{"formula": "PbNb2O6", "sg": "C2/m", "xc": "WC", "reciprocal of the direction-averaged inverse hole effective mass [m₀]": 0.735}
{"formula": "BeZnS2", "sg": "P-4m2", "xc": "r2SCAN meta-GGA", "reciprocal of the direction-averaged inverse hole effective mass [m₀]": 0.463}
{"formula": "RaSnO₃", "sg": "Pm3̄m", "xc": "r2SCAN meta-GGA", "remark": "doubtful: two programs disagree under PBEsol", "reciprocal of the direction-averaged inverse hole effective mass [m₀]": 1.105}
{"formula": "BaPb₂SrO₄", "sg": "P4/mmm", "xc": "HSE06 hybrid DFT", "reciprocal of the direction-averaged inverse hole effective mass [m₀]": 0.178}
{"formula": "InGa₃Al₂Sb₆", "sg": "C222", "xc": "DFT (PBEsol)", "reciprocal of the direction-averaged inverse hole effective mass [m₀]": 0.071, "Hill shear modulus [GPa]": 28.42, "E_VRH [GPa]": 71.87, "Poisson's ratio from the Hill-averaged bulk and shear moduli": 0.264, "empirical Vickers hardness estimate [GPa]": 4.291}
{"formula": "Sr₂F₂ClBr", "sg": "P4mm", "xc": "HLE16", "remark": "doubtful", "reciprocal of the direction-averaged inverse hole effective mass [m₀]": 2.980}
{"formula": "Ca5Au2O8", "sg": "I4/mmm", "xc": "r2SCAN+rVV10", "reciprocal of the direction-averaged inverse hole effective mass [m₀]": 1.573}
{"formula": "Al5P2As2Sb", "sg": "R3m", "xc": "DFT-LDA", "reciprocal of the direction-averaged inverse hole effective mass [m₀]": 0.283}
{"formula": "HfSe2BrCl", "sg": "P1", "xc": "DFT-LDA", "reciprocal of the direction-averaged inverse hole effective mass [m₀]": 1.202, "enthalpy of mixing ΔH_mix from the P1̄ end members HfSe₂Cl₂ and HfSe₂Br₂ [meV/atom]": 4.387}
{"formula": "BaCaLaNbO₆", "sg": "I4̄", "xc": "DFT (PBEsol)", "remark": "doubtful", "reciprocal of the direction-averaged inverse hole effective mass [m₀]": 2.580}
{"formula": "PtN₂O₂", "sg": "R3̄m", "xc": "LAK", "remark": "doubtful", "reciprocal of the direction-averaged inverse hole effective mass [m₀]": 4.772}
{"formula": "Na3PSe4", "sg": "Pmn21", "xc": "DFT (PBEsol)", "reciprocal of the direction-averaged inverse hole effective mass [m₀]": 1.879}
{"formula": "NaHSe", "sg": "Amm2", "xc": "r2SCAN+rVV10", "reciprocal of the direction-averaged inverse hole effective mass [m₀]": 0.727}
{"formula": "Ba2ZnCd3O6", "sg": "C2", "xc": "DFT (PBEsol)", "remark": "doubtful", "reciprocal of the direction-averaged inverse hole effective mass [m₀]": 0.975}
{"formula": "Cs₃RbPb₄I₁₂", "sg": "Pm", "xc": "r2SCAN meta-GGA", "remark": "doubtful", "reciprocal of the direction-averaged inverse hole effective mass [m₀]": 0.962}
{"formula": "TlInCl4Br2", "sg": "P1", "xc": "r2SCAN+D3(BJ)", "remark": "doubtful", "reciprocal of the direction-averaged inverse hole effective mass [m₀]": 2.911}
{"formula": "Ba₂HfZrSi₂O₁₀", "sg": "P1̄", "xc": "HSE06 hybrid DFT", "remark": "doubtful", "reciprocal of the direction-averaged inverse hole effective mass [m₀]": 1.598}
{"formula": "CrBr₂Cl", "sg": "P1", "xc": "r2SCAN+rVV10", "remark": "doubtful", "reciprocal of the direction-averaged inverse hole effective mass [m₀]": 2.742}
{"formula": "ordered Sc₀.₅In₀.₅N", "sg": "I4₁/amd", "xc": "MGGAC", "reciprocal of the direction-averaged inverse hole effective mass [m₀]": 0.583}
{"formula": "Mg₃TeS₂", "sg": "Cmc2₁", "xc": "DFT-LDA", "remark": "doubtful", "reciprocal of the direction-averaged inverse hole effective mass [m₀]": 0.730}
{"formula": "Ga₃AlSb₃As", "sg": "Pm", "xc": "mBJ", "reciprocal of the direction-averaged inverse hole effective mass [m₀]": 0.141}
{"formula": "Cs₃AuC₄N₄", "sg": "R3c", "xc": "r2SCAN+SOC", "remark": "doubtful", "reciprocal of the direction-averaged inverse hole effective mass [m₀]": 4.863}
{"formula": "SrCaSn4Se6", "sg": "C2/m", "xc": "r2SCAN meta-GGA", "reciprocal of the direction-averaged inverse hole effective mass [m₀]": 0.162, "highest Gamma-point phonon wavenumber of the calculated cell [cm-1]": 189.9, "enthalpy of mixing ΔH_mix from the Immm end members CaSn₂Se₃ and SrSn₂Se₃ [meV/atom]": -2.675}
{"formula": "HSbS₂", "sg": "C2/m", "xc": "r2SCAN+D3(BJ)", "remark": "doubtful", "reciprocal of the direction-averaged inverse hole effective mass [m₀]": 0.771}
{"formula": "Y₄Al₃GaO₁₂", "sg": "P1̄", "xc": "r2SCAN meta-GGA", "remark": "doubtful", "reciprocal of the direction-averaged inverse hole effective mass [m₀]": 1.170}
{"formula": "Ga₂S₅", "sg": "C2/m", "xc": "r2SCAN+rVV10", "remark": "doubtful", "reciprocal of the direction-averaged inverse hole effective mass [m₀]": 0.896}
{"formula": "Rb3AsO4", "sg": "P63", "xc": "HSE06 hybrid DFT", "remark": "doubtful", "reciprocal of the direction-averaged inverse hole effective mass [m₀]": 7.490}
{"formula": "KRbTl₂O₂", "sg": "Cm", "xc": "r2SCAN meta-GGA", "reciprocal of the direction-averaged inverse hole effective mass [m₀]": 1.721}
{"formula": "Ca4Zr3O10", "sg": "I4/mmm", "xc": "DFT (PBEsol)", "reciprocal of the direction-averaged inverse hole effective mass [m₀]": 1.388}
{"formula": "Hf2PtSSe5", "sg": "P3m1", "xc": "DFT (PBEsol)", "remark": "doubtful: the gap is so narrow that the bands may be inverted", "reciprocal of the direction-averaged inverse hole effective mass [m₀]": 0.948}
{"formula": "Sr3CaN2F2", "sg": "R-3m", "xc": "HSE06 hybrid DFT", "remark": "doubtful", "reciprocal of the direction-averaged inverse hole effective mass [m₀]": 2.208}
{"formula": "Sr₂Ca₄TeSe₅", "sg": "C2", "xc": "DFT (PBEsol)", "reciprocal of the direction-averaged inverse hole effective mass [m₀]": 0.380, "Hill shear modulus [GPa]": 30.44, "E_VRH [GPa]": 75.15, "highest Gamma-point phonon wavenumber of the calculated cell [cm-1]": 226.9, "enthalpy of mixing ΔH_mix from the Immm end members SrCa₂Te₃ and SrCa₂Se₃ [meV/atom]": 12.11, "Poisson's ratio from the Hill-averaged bulk and shear moduli": 0.235}